Compound  Space group  Method  Calculated E$_{gap}$ [eV]
triclinic Te$_{2}$Br$_{2}$Cl$_{2}$  #1  hybrid DFT (HSE06)  2.0